First-principles data

formula & system & method & remark & mean M–(μ_2-F) bond distance on the face with negative bound charge [Å] & average partial charge (Bader) of F with cation coordination number 2 at the negative polar surface [e] & mean M–(μ_2-O) bond distance on the face with negative bound charge [Å] & average partial charge (Bader) of O with cation coordination number 2 at the negative polar surface [e] & mean M–(μ_3-O) bond distance on the face with negative bound charge [Å] & average partial charge (Bader) of O with cation coordination number 3 at the negative polar surface [e] \\
\hline
isolated slab with 2 metal-atom layers built from bulk ferroelectric Pca21 ZrO$_{2}$ in the (111) orientation & polarization along c, 1 F⁻ adsorbed on the positive surface and 1 O replaced by F on the negative surface per 46 Å² cell & r2SCAN+rVV10 & not checked against measurements & 2.19 & -0.79 & 2.00 & -1.27 & 2.16 & -1.33 \\